Task: estimate the HSE06 result for the point defect Sc_{Al} in monoclinic Al7 Ga1 N8 [Cm, No. 8] (ordered compound, not a random alloy, Wyckoff site 2a, 4 × N at d_avg = 1.90 Å).
Answer: nearest-neighbour Sc–N distance, charge state 0 2.03 Å and off-center displacement of Sc (charge state 0) 0.05 Å